Calculated properties

ScAlO3 (C2/m), (001) surface, 6.4 Å film
functional: DFT (LDA)
electron affinity: 2.92 eV